crystal, symmetry, method, average volume per atom [A^3/atom]
YAgZnF6, P-31c, r²SCAN, 15
NaAsTe2, C2, r2SCAN+rVV10, 30
ScCu2Al3, No. 191, r²SCAN, 16
Cs2Mg(SCN)4·2H2O, No. 15, r2SCAN+rVV10, 17
C10H12O3, P21, r2SCAN+rVV10, 8
CaLaRhAu, No. 38, r²SCAN, 24
NaErSe2, No. 166, r²SCAN, 25
Sr2CuAsN, No. 11, r²SCAN, 22
CsRbPtS2, No. 44, r2SCAN+rVV10, 27
TaOSe, No. 14, r2SCAN+rVV10, 18
FeSeO4, Cmcm, r2SCAN+U, 13
CePo2, P4/nmm, r2SCAN+rVV10, 34